With PBE+D3, we obtain for rhombohedral ordered AlSb0.2As0.8 in R3m, rhombohedral (remark: doubtful: it includes the strain energy of another functional's geometry) a formation energy per atom of -0.4 eV/atom. Calculations on tetragonal LaHfN2 in P4/mmm, tetragonal with PET-OMat-S (machine-learned potential) yield a bulk elastic modulus of 175 GPa. Calculations on orthorhombic BaFe2P2I2 in Immm, orthorhombic (+1% axial strain along [100] at fixed cross-section) with PBEsol yield a total magnetic moment per atom of 0.3 μB per atom. Calculations on trigonal MgCdZn2S4 in P3m1, trigonal (P3m1 ordering, 40% unlike pairs) with PBEsol yield a volume per atom of 21 Å³ per atom.